crystal	space group	case	theory	computed electronic band gap [eV]
AlB2P2As	I-4m2, tetragonal	(001) plane strained biaxially by +1%	GW (G0W0@r2SCAN)	1.49
CuAgCdGeS2Te2	P1	-	SOGGA	0.16
Y2Si3N6	C2/m, monoclinic	-	PBE0	4.05
Zn2Sc2Zr intermetallic	I4/mmm, tetragonal	in the unit cell of Mg2Sc2Zr	r2SCAN+SOC	0.00